tetragonal PtNi$_2$CuAl$_4$(110) slab (P4mm, No. 99), film thickness 4.1 Å by HSE06 hybrid DFT (remark: doubtful: it includes the strain energy of another functional's geometry) → specific surface energy 1.41 J m⁻²